Computed values

Compound; Symmetry; Case; expt.; Functional; Calculated band gap [eV]
SrTiO3; R-3; -; SrTiO3 (perovskite): band gap = 3.2 eV (approximate value); r²SCAN+SOC; 4.13
Ru2CuPtO8; Immm; -0.5% (100) biaxial strain; -; r²SCAN+SOC; 0.00
InAt3; C2/m; -; -; B1WC; 1.61
BeZn4STe4; I-4; -; -; DFT-HSE06; 2.72